DFT results

With GGA-PBEsol, we obtain for the Ga₂In₂N₃As(11-20) surface [R3m, #160] (film 7.1 angstroms in thickness) an IP of 4.99 eV.